First-principles data

r2SCAN+D3(BJ) run on hexagonal SnMo₂WS₈ (P-6m2), neutral sulfur-on-molybdenum antisite, simulation box of 48 atoms finished: mean outward shift of the defect site's first shell of neighbours = 0.063 Å, largest shift of a host atom = 0.170 Å
r2SCANh run on rhombohedral AlGa₇P₄As₄ (R3m), neutral arsenic vacancy defect (site 1 of 4), simulation box of 48 atoms (remark: doubtful) finished: computed widest gap near the Fermi level = 0.382 eV, net spin moment of the cell = 1 μB, largest spin moment on one atom = 0.130 μB
r2SCAN+SOC run on hexagonal Sn₂Al₃PtCa₃ (P-62m) finished: density of states within about 0.2 eV of the Fermi level = 0.371 states/eV per atom
r²SCAN run on Sr2FeNbO6 (Fm-3m), Cd substituting for Fe, 1 in 4 finished: lattice constant a = 8.024 Å, mean distance from the doped site to its 6 nearest neighbours = 2.120 Å, change in volume per atom = 2.640 %